| crystal | symmetry | case | method | percentage of magnetic-ion-derived states at the poorer edge of the DMFT gap E$_{g}$, reported as 0 if E$_{g}$ is zero or set by a wide band [%] |
|---|---|---|---|---|
| monoclinic Gd$_{2}$MnFeC$_{4}$ | Pm, no. 6 | double counting: fixed, kelvin: 600 | PBEsol+DMFT at 600 K with a fixed double counting | 0.0 |